r2SCAN meta-GGA gives monoclinic Sr₄Ga(CN₂)N₃(010) surface [P2₁/c, monoclinic] (terminated by a half layer of Sr, with Sr beneath, from the bulk band edges) a VBM depth below vacuum of 2.1 eV.
r2SCAN meta-GGA predicts that triclinic Na₄MoO₂N₂(011) surface [P1̄, triclinic] (Na-terminated, with Na and N beneath, from the bulk band edges) has a VBM depth below vacuum of 3.5 eV.
r²SCAN+rVV10 predicts that triclinic FeS₆F₂(011) surface [P1̄, triclinic] (S-terminated, with S and F beneath, from the bulk band edges) has a VBM depth below vacuum of 5.0 eV.
HSE06 hybrid DFT predicts that tetragonal plumbous oxide(103) surface (Pb-terminated, with O beneath, from the bulk band edges) has a VBM depth below vacuum of 4.9 eV.